amorphous In-Ga-Zn oxide (In:Ga:Zn = 1:3:2), O atom (bonded to 1 In, 2 Ga and 1 Zn; 3.75 Å from the defect) at an O vacancy holding one H (charge -1; as H on metal; the missing O was bonded to 2 In, 1 Ga and 1 Zn; nearest metals In at 2.0 Å, In at 2.2 Å, Ga at 2.2 Å, Zn at 2.3 Å and Ga at 3.5 Å) / HSE06 on r2SCAN geometries (remark: such values missed their lab check; a learned potential made the glass; metals trap two of the electrons, and in HSE06 such forms are almost never as stable as charge +1) / ¹⁷O NMR quadrupolar coupling parameter C_Q -2.56 MHz
non-crystalline InGaZnO4, O atom (bonded to 4 Zn; 3.21 Å from the defect) at an O vacancy (charge 0; the missing O was bonded to 1 In, 1 Ga and 1 Zn; nearest metals Ga at 1.7 Å, Zn at 1.8 Å, In at 2.4 Å, Zn at 3.2 Å and In at 3.4 Å) / LAK on r2SCAN geometries (remark: such values missed their lab check; a learned potential made the glass) / ¹⁷O NMR quadrupolar coupling parameter C_Q 1.60 MHz